At the HSE06 level, H8 N2 O8 P2 V1 (P4bm, tetragonal) shows a magnitude of the largest V magnetic moment within atomic spheres of 0.71 μ_B and a magnitude of the largest O magnetic moment within atomic spheres of 0.11 μ_B.
According to r2SCAN, Cu2 Ho1 O4 Y1 (P-3m1, trigonal) (remark: 4f levels left out) has an E_hull of 23 meV/atom and a mass per unit volume of 6.09 g/cm³.
According to r²SCAN+U, FePaTcO6 (P-31c) has a calculated E_gap of 1.22 eV.
At the r²SCAN+rVV10 level, Br6 Na2 Pt1 (P2₁/c, monoclinic) shows a principal EFG component Vzz at the Na site of 0.31 ×10²¹ V/m², an EFG asymmetry (Na) of 0.86, a modulus of the sodium nuclear quadrupole coupling e²Qq/h of 0.789 MHz and a highest NQR transition frequency for Na of 0.441 MHz.
According to r2SCAN, Pt2 Sn1 Tl1 (Pmmn, orthorhombic) has a ρλ along the worst axis of 20.2 ×10⁻¹⁶ Ω m².
At the r²SCAN+U level, SrNiCoF6 (P-31c) shows a magnetic Curie temperature of 2.6 K, a molecular-field ordering temperature of 7.2 K, an asymptotic Curie temperature of 6.6 K and an energy width of the spin-wave spectrum of 3.1 meV.
According to r²SCAN+rVV10, C₆H₁₈Cl₄P₂W (P2₁/c, monoclinic) has a cohesion energy calculated with SO coupling of 3.90 eV/atom.
At the r2SCAN level, Ir1 Mg6 Pt1 Sr2 (Fm-3m, cubic) shows a R at λ = 450 nm of 53 %, a R at λ = 550 nm of 48 %, a R at λ = 633 nm of 45 % and a R at λ = 650 nm of 44 %.